First-principles data

[r²SCAN ΔSCF] amorphous InGaZnO4 (a-InGaZnO4), Zn atom (with a share of the trapped electrons; neighbours O at 1.92, 2.08 and 2.19 Å; nearest metal Ga at 2.41 Å; 2.47 Å from the defect) at interstitial H (charge -1; as a hydroxyl; nearest metals Zn at 2.5 Å, Zn at 2.6 Å, In at 2.6 Å, In at 2.8 Å and Ga at 2.9 Å) (remark: not checked against measurements; a learned potential made the glass; metals trap two of the electrons, and in HSE06 such forms are almost never as stable as charge +1; includes a lasting rearrangement of the glass; without the cell's charged background, about 0.2 eV higher per unit of positive charge): ΔE_B(Zn 2p) with respect to the pristine-film Zn average = 0.00 eV
[HSE06-D3(BJ)//r²SCAN+rVV10] amorphous Ta2O5 with 4.7×10¹⁴ OH/cm², reaction Ru(tmm)(CO)3 → Ru(tmm)(CO)2* + CO (Ru(tmm)(CO)3 = tricarbonyl(trimethylenemethane)ruthenium) at a full inhibitor layer of ethanol (bound by EtOH + OH* → C2H5O* + H2O; 4.7 per nm²), less one molecule per cell,, 1.27 nm² supercell (remark: not checked against measurements; one patch of a glass that a learned potential made; the slab has a lower form): energy of the adsorbed products relative to the separated reactants = 1.21 eV, overall reaction energy, separated reactants to separated products = 1.33 eV
[r²SCAN on r²SCAN+rVV10 geometries] hydroxylated monoclinic HfO2(-111), with 2.3 terminal OH and 2.3 bridging OH per nm², surface Hf atom (bonded to 6 O, and to N of the adsorbate; 1.6 Å below the adsorbate-free surface's top heavy atom) beside intact adsorbed pyridine, coverage 0.76 per nm²: net Bader charge of the hafnium atom in the ground state = 2.67 e, Bader atomic charge q(Hf) in the core-hole final state, hole charge counted = 2.80 e
[HISS] O2 molecule at an interstitial site in amorphous InGaZnO with an In:Ga:Zn ratio of 3:1:1, at the edge of a void, where it stays an S = 1 O2 molecule at net charge 0, neither O attached to a metal atom (remark: a learned potential made the glass; not checked against measurements, and a related check on crystals missed; one site in one model; includes a lasting rearrangement of the glass): effective correlation energy U_eff = 0.49 eV